At the HSE06 level, an O vacancy next to a Si dopant on an Al site in α-alumina (R-3c) (charge -2, spin 1/2, about C1 symmetry, nucleus: O with 4 Al at 1.87 to 1.94 Å, 3.36 Å from the atom with the most spin) shows a smallest-magnitude principal value of the ¹⁷O hyperfine tensor of -15.0 MHz, an intermediate-magnitude principal value of the ¹⁷O hyperfine tensor of -15.1 MHz, a largest-magnitude principal value of the ¹⁷O hyperfine tensor of -21.4 MHz and a core correction A<sub>1c</sub> to the ¹⁷O Fermi-contact hyperfine coupling of 1.32 MHz.